Simulation summary

iPr-dad adsorbed on Si-terminated NiSi2(111), iPr-dad: 1,4-diisopropyl-1,4-diazabutadiene by detailed balance with unit sticking on r²SCAN+rVV10//rev-vdW-DF2 (remark: the same calculation in rev-vdW-DF2 missed its lab check on binding energies) → log10 k_des (s⁻¹) at 200 °C -11.7, log10 k_des (s⁻¹) at 300 °C -6.3, log10 k_des (s⁻¹) at 400 °C -2.6